{"formula": "LaZnNO", "sg": "P4/nmm", "xc": "SevenNet-0+D3(BJ) (machine-learned potential)", "remark": "doubtful: the cell is unstable against strain in DFT", "elastic stiffness constant C44 [GPa]": 0.70, "ν_H": 0.404}
{"formula": "HfTi₃O₈", "sg": "Cmmm", "case": "(001)-plane biaxial strain: +1%", "xc": "LDA", "E_strained − E_unstrained [meV atom⁻¹]": 2.629, "mean in-plane normal stress in the tension-positive convention [GPa]": 3.904}